Computed values

Formula; Symmetry; Theory; Remark; Top optical phonon [cm⁻¹]
CrH6LiRb2; P-3m1, No. 164; GGA-PBEsol; without LO-TO splitting; 1502